- WS2, doped with 10^19.5 cm⁻³ Nb, grown at 1000 °C with anion share 0.75 and 10^−3.5 bar of hydrogen, annealed at 425 °C: VASP (PBEsol) (remark: hydrogen from H2 or its compound with the anion, whichever gives it the lower chemical potential; in holes, at the solubility limit) log10 of the doping limit per cubic centimeter 20.84
- NaBaScGe$_{2}$O$_{7}$ [#2]: DFT (PBEsol) net magnetization 0.00 μB/atom